According to PBEsol, Laves phase Bi2K has a ρ(300 K) for 8 nm × 8 nm wire of 46.5 uOhm cm.
At the PBEsol level, BCMg2 (space group R3m) shows a ρ(300 K) for 8 nm × 8 nm wire of 16.0 uOhm cm.
According to PBEsol, Ni6Be5Zn3 (space group P4/mmm) has a ρ(300 K) for 8 nm × 8 nm wire of 19.9 uOhm cm.
According to PBEsol, NbSiB (space group Cmcm) has a ρ(300 K) for 8 nm × 8 nm wire of 23.4 uOhm cm.